[band alignment in G0W0 (on r2SCAN's bands)] orthorhombic TaSbO4(110) slab (space group Pbcn, no. 60) (remark: the crystal distorts in a learned potential): ionization energy (G0W0) = 6.84 eV, EA (G0W0, most stable surface) = 3.17 eV
[band alignment in G0W0 (on r2SCAN's bands)] Sc2Ge2O7 (space group Fd-3m), (100) surface: ionization energy (G0W0) = 7.98 eV, E_vac − E_CBM (G_0W_0) = 1.52 eV
[band alignment in G0W0 (on r2SCAN's bands)] tetragonal Y3Si6N11(110) slab (space group P4bm, no. 100) (remark: a learned potential puts a cut that couldn't be used 0.46 J/m² lower): ionization energy (G0W0) = 4.96 eV, E_vac − E_CBM (G_0W_0) = 0.16 eV
[band alignment in G0W0 (on r2SCAN's bands)] rhombohedral aluminium arsenite(0001) slab (space group R-3, no. 148): ionization energy (G0W0) = 7.62 eV, EA (G0W0, most stable surface) = 1.13 eV
[band alignment in G0W0 (on r2SCAN's bands)] rhombohedral HgAl2Se2(0001) slab (space group R-3m, no. 166) (remark: from the mean of two faces 0.3 eV apart): ionization energy (G0W0) = 6.67 eV, E_vac − E_CBM (G_0W_0) = 4.15 eV, G0W0 valence band offset (hole barrier) from GaAs at the most stable surface = 0.93 eV, G0W0 barrier min(Φe, Φh) for injection from GaAs = 0.01 eV, ΔEc relative to GaAs (G0W0, most stable surface) = 0.01 eV
[band alignment in G0W0 (on r2SCAN's bands)] rhombohedral zinc carbodiimide(01-12) slab (space group R-3m, no. 166): ionization energy (G0W0) = 6.76 eV, EA (G0W0, most stable surface) = 2.67 eV
[band alignment in G0W0 (on r2SCAN's bands)] tetragonal lithium aluminum ditelluride(101) slab (space group I-42d, no. 122) (remark: from the mean of two faces 0.8 eV apart; about 0.3 eV more on a face of like energy): ionization energy (G0W0) = 6.61 eV, E_vac − E_CBM (G_0W_0) = 2.88 eV
[band alignment in G0W0 (on r2SCAN's bands)] orthorhombic Ag3PTe4(010) slab (space group Pmn21, no. 31): ionization energy (G0W0) = 5.31 eV, EA (G0W0, most stable surface) = 4.79 eV